With r2SCAN+rVV10, we obtain for initially clean α-MoO3(010) after 1:2 replacement of oxygen by fluorine (3.1 O nm⁻² replaced) (A = 1.29 nm² per surface cell) (remark: from a provisional projection; the slab may be too thin) a mean F-Mo bond order ICOBI (added F bonded to 1 Mo) of 0.70.